DFT results

At the r2SCAN+rVV10 level, the reaction Si-O + H2O → Si-OH + H-O of one molecule with one Si-O bond in glassy Na$_{2}$Si$_{2}$O$_{5}$ (one typical bond, r(Si–O) = 1.63 Å, CN(attacked Si) = 4 O, CN(leaving O) = 2 Si + 1 Na, θ at O = 117°, 122° relative to the bond) (remark: barely checked against measurements; a learned potential made the glass; other bonds change too; probably about 0.2 eV too low, to judge by coupled cluster on molecules; the search is unsure in glasses with a metal; the highest of 2 saddles; a higher saddle may lie on the way) shows a transition-state energy (relative to the free gas and the empty glass) of 1.18 eV.